formula & space group & system & functional & remark & result & expt. \\
\hline
PdS (palladium sulfide) & P6_3mc & - & MACE-MPA-0 (machine-learned potential) & doubtful: it relaxed to a cell whose proportions differ from the given one's by over 8% & heat of formation -0.1 eV/atom & PdS (P42/m): formation enthalpy -0.389 eV/atom \\
2H-WSSe & - & (0001) plane strained biaxially by -2% & GFN1-xTB (tight binding) & - & average electron effective mass 0.51 mₑ & - \\